Computed values

## am-InGaZnO4, O atom (bonded to 1 In, 1 Ga and 1 Zn at 1.84 to 2.14 Å), defect-free quenched configuration #5
r2SCAN meta-GGA results
remark: such values missed their lab check; a learned potential made the glass
¹⁷O quadrupolar coupling constant C_Q: 3.72 MHz
asymmetry parameter η of the electric field gradient tensor: 0.89

## am-Ga2O3, O atom (bonded to 3 Ga; 3.96 Å from the defect) at interstitial H (charge +1; as a hydroxyl; nearest metals Ga at 2.5 Å, Ga at 2.7 Å, Ga at 2.8 Å, Ga at 2.8 Å and Ga at 2.8 Å)
r2SCAN meta-GGA results
remark: such values missed their lab check; a learned potential made the glass
¹⁷O quadrupolar coupling constant C_Q: 5.19 MHz
asymmetry parameter η of the electric field gradient tensor: 0.08

## amorphous indium-zinc oxide (1:1 In:Zn), O atom (bonded to 1 In and 3 Zn at 1.93 to 2.18 Å) (the lower in coupling of 2 such), defect-free quenched configuration #2
r2SCAN with semicore states results
remark: such values missed their lab check; a learned potential made the glass
¹⁷O quadrupolar coupling constant C_Q: -2.00 MHz

## non-crystalline In–Ga–Zn oxide with [In]:[Ga]:[Zn] = 3:2:1, O atom (bonded to 3 In and 1 Ga; 3.49 Å from the defect) at interstitial H (charge +1; as a hydroxyl; nearest metals In at 2.4 Å, In at 2.6 Å, Ga at 2.6 Å, Ga at 2.6 Å and Zn at 2.7 Å)
HSE06 on r2SCAN geometries results
remark: such values missed their lab check; a learned potential made the glass; the sign means little, as η is near 1
¹⁷O quadrupolar coupling constant C_Q: -1.83 MHz

## non-crystalline In–Ga–Zn oxide with [In]:[Ga]:[Zn] = 4:1:1, O atom (bonded to 3 In; to 3 In and 1 Ga without the defect; 2.81 Å from the defect) at an O vacancy (charge +2; the missing O was bonded to 2 In and 2 Ga; nearest metals Ga at 2.2 Å, In at 2.3 Å, In at 2.5 Å, Ga at 2.8 Å and Zn at 3.3 Å)
LAK on r2SCAN geometries results
remark: such values missed their lab check; a learned potential made the glass; includes a lasting rearrangement of the glass
¹⁷O quadrupolar coupling constant C_Q: 5.56 MHz

## non-crystalline In–Ga–Zn oxide with [In]:[Ga]:[Zn] = 1:2:1, O atom (bonded to 2 In and 1 Zn; to 1 In, 1 Ga and 1 Zn without the defect; 2.91 Å from the defect) at an O vacancy holding one H (charge -1; as H on metal; the missing O was bonded to 1 In, 2 Ga and 1 Zn; nearest metals Zn at 1.8 Å, In at 2.2 Å, Ga at 2.4 Å, Ga at 3.1 Å and Zn at 3.4 Å)
HSE06 on r2SCAN geometries results
remark: such values missed their lab check; a learned potential made the glass; it may ionize in a larger cell; metals trap two of the electrons, and in HSE06 such forms are almost never as stable as charge +1
¹⁷O quadrupolar coupling constant C_Q: 3.45 MHz

## amorphous In-Ga-Zn oxide (In:Ga:Zn = 5:1:6), O atom (bonded to 1 In and 3 Zn; 2.68 Å from the defect) at an O vacancy holding two H (charge +2; as one H on metal and a hydroxyl; the missing O was bonded to 1 In and 3 Zn; nearest metals Zn at 1.8 Å, In at 2.0 Å, Zn at 2.4 Å, Zn at 2.4 Å and In at 3.6 Å)
r2SCAN meta-GGA results
remark: such values missed their lab check; a learned potential made the glass; includes a lasting rearrangement of the glass
¹⁷O quadrupolar coupling constant C_Q: 2.27 MHz
asymmetry parameter η of the electric field gradient tensor: 0.23